* In4Al15BAs20 (10-3) (P1): r2SCAN+rVV10 surface energy 0.81 J/m2
* Pt2Mo-type MoNi2 (051), spin-unpolarized: DFT-r2SCAN surface energy 2.92 J/m2
* zirconium titanium oxide (Zr3TiO8) (P1), (-111) surface plane: DFT-r2SCAN surface energy 1.18 J/m2
* strontium nickel germanide (SrNi2Ge) (P63/mmc), (11-24) surface plane, spin-unpolarized: DFT-r2SCAN surface energy 1.17 J/m2
* CaB2C14 (010) (Cmm2): DFT-r2SCAN surface energy 0.44 J/m2
* GdMnNiCu3 (Amm2), (100) surface: DFT-r2SCAN surface energy 1.65 J/m2
* palladium titanium oxide (Pd2TiO6) (P42/mnm), (111) surface plane: DFT-r2SCAN (remark: may be polar) surface energy 1.49 J/m2
* thallium nickel palladium oxide (Tl4Ni3PdO14) (R-3m), (10-11) surface plane, spin-unpolarized: r2SCAN+U (remark: may be polar) surface energy 1.39 J/m2